First-principles data

MnVO4 (Pmc21, No. 26) | PBEsol+DMFT | largest lasting moment of a d shell in the paramagnet 2.938 μB | largest instantaneous moment of a d shell 3.134 μB
Al3SbAs2 (P-3m1) | DFT-r2SCAN | density 4.894 g/cm³ | mean distance to the nearest neighbour 2.653 Å | lattice constant a 3.768 Å | lattice constant c 9.729 Å | mean distance from the Sb site to its 6 nearest neighbours 2.901 Å